First-principles data

clean rutile-TiO2(110) slab, surface Ti atom (bonded to 5 O, and to N of the adsorbate; 1.0 Å below the adsorbate-free surface's top heavy atom) beside the adsorbed product of the step NH3 → NH2* + H* (NH3 dissociates at a bond to H), adsorbed at a surface density of 0.87 × 10¹⁴ per cm²
functional: r²SCAN+rVV10
remark: the product may have lower forms
shortest Ti-O bond distance: 1.95 Å
longest Ti-O bond distance: 2.27 Å
Ti(surface)-N(adsorbate) bond distance: 1.92 Å